CdInAlSiP4 (Pc) by HSEsol -> heat of formation -0.38 eV atom⁻¹
AgHgZnInSeS3 (P1) by HSEsol -> heat of formation -0.57 eV atom⁻¹